1. Pd at the bcc-Mo Σ17 (530)[001] symmetric tilt grain boundary, substituting on the most compressed Mo site, one solute atom per 0.87 nm²: r2SCAN meta-GGA (remark: this method missed its lab check) E_seg relative to a substitutional site in bulk Mo (negative if bound) -0.79 eV